Simulation summary

Task: estimate the r2SCAN+rVV10 result for the reaction SiHCl2* → SiCl2* + H* (decomposition of an adsorbed fragment; the group's H moves to a surface Si atom that is three or more bonds from its site, and its Si atom bonds to a surface Si atom that is two bonds from its site) at the two atoms of one dimer (Si-SiHCl2 and Si-H) on clean Si(001)-(2×1) apart from the reaction site (2.36 nm² cell) (remark: this method missed its lab check on barriers; a lower path may exist; the reference surface relaxed to a lower form).
Answer: activation energy 1.49 eV